First-principles data

Task: estimate the r2SCAN result for an O atom (bonded to 4 In at 2.14 to 2.21 Å) in amorphous In2O3 (defect-free, quenched sample 5) (remark: such values missed their lab check; a learned potential made the glass).
Answer: nuclear quadrupole coupling constant C_Q of ¹⁷O 1.53 MHz and asymmetry parameter of the nuclear quadrupole interaction 0.68

Task: estimate the LAK on r2SCAN geometries result for an O atom (bonded to 2 In and 1 Ga; 3.59 Å from the defect) at an O vacancy (charge +2; the missing O was bonded to 2 In and 1 Ga; nearest metals Ga at 2.0 Å, In at 2.1 Å, In at 2.5 Å, In at 3.0 Å and In at 3.2 Å) in a-InGaO (In:Ga = 1:2) (remark: such values missed their lab check; a learned potential made the glass).
Answer: nuclear quadrupole coupling constant C_Q of ¹⁷O 4.92 MHz

Q: What does rev-vdW-DF2 give for the elementary step Rh(PF3)* → Rh* + PF3* over the (111) facet of rhodium with phosphorus preadsorbed at 6.0 atoms nm⁻² (periodic surface cell of 1.01 square nanometres) (remark: this method puts whole depositions too far uphill; the surface itself rearranges)?
A: The energy of reaction with all species adsorbed separately is -0.07 eV.

Q: What does ωB97M-V//ωB97X-D3(BJ) give for WOCl4 + In(CH3)3 → WO(CH3)Cl3 + In(CH3)2Cl (gas-phase ligand exchange) (remark: not checked against measurements)?
A: The enthalpy of the singlet transition state for step 1 of 2 relative to the separated reactants at 298 K is -21.2 kJ mol⁻¹.